Computed values

Crystal, System, Functional, Remark, Result
bare Cu(111), "reaction HfCl4 → HfCl3* + Cl* at a full inhibitor layer of diethyl disulfide (bound by Et2S2 → 2 C2H5S*; 2.7 per nm²), 1.48 nm² cell, gas at 10 Pa", transition-state theory on optB88-vdW//r2SCAN+rVV10, "not checked against measurements; an unconfirmed saddle; the inhibitors move aside, over an unknown barrier; with estimated vibrations", decadic logarithm of the rate coefficient in s⁻¹ for reaction out of the adsorbed state at 250 °C 5.7
a-SiO2 (4.1 OH/nm²), "reaction O-H* + TiBr4 → O-TiBr3* + HBr at a full inhibitor layer of (dimethylamino)trimethylsilane (bound by SiMe3(NMe2) + H* → SiC3H9* + C2H7N; 2.8 per nm²), in-plane cell area 1.45 nm², pressure of the gas 10 Pa", transition-state theory on HSE06-D3(BJ)//r2SCAN+rVV10, not checked against measurements; one patch of a glass that a learned potential made; the slab has a lower form; with estimated vibrations, decadic logarithm of the rate coefficient in s⁻¹ for reaction out of the adsorbed state at 400 °C -3.6
amorphous HfO2 with 6.7 OH per nm², "reaction MoOCl4 → MoOCl4* (in which the surface's O-H bond parts), 1.19 nm² cell, gas at 10 Pa", transition-state theory on optB88-vdW//r2SCAN+rVV10, r2SCAN+rVV10 missed its lab check on sticking probabilities; a structure isn't fully relaxed; includes a rearrangement of the surface; its electronic state is in doubt; one patch of a glass that a learned potential made; other bonds change too; with estimated vibrations, decadic logarithm of the rate coefficient in s⁻¹ for reaction out of the adsorbed state at 250 °C -4.1
bare W(110) surface, "reaction [C5H8N]* + Hf(NMe2)4 → NMe2* + [C5H8N]Hf(NMe2)3* (Hf(NMe2)4 = tetrakis(dimethylamido)hafnium) at a full inhibitor layer of pentanenitrile (bound by BuCN → C5H8N* + ½ H2; 2.7 per nm²), in-plane cell area 1.48 nm², pressure of the gas 10 Pa", transition-state theory on rev-vdW-DF2//r2SCAN+rVV10, not checked against measurements; the top may be a constrained point on the way into the layer; with estimated vibrations, decadic logarithm of the rate coefficient in s⁻¹ for reaction out of the adsorbed state at 250 °C -5.9
pristine (100) surface of TiN, "reaction [C6H5O3P]H* + Ru(EtCp)2 → [C6H5O3P]Ru(EtCp)* + EtCpH (Ru(EtCp)2 = bis(ethylcyclopentadienyl)ruthenium) at a full inhibitor layer of phenylphosphonic acid (bound by PhPO3H2 → PC6H6O3* + ½ H2; 4.5 per nm²), in-plane cell area 1.78 nm², pressure of the gas 10 Pa", transition-state theory on optB88-vdW//r2SCAN+rVV10, "not checked against measurements; from a constrained structure, not a true saddle; its electronic state is in doubt; with estimated vibrations", decadic logarithm of the rate coefficient in s⁻¹ for reaction out of the adsorbed state at 250 °C -54.8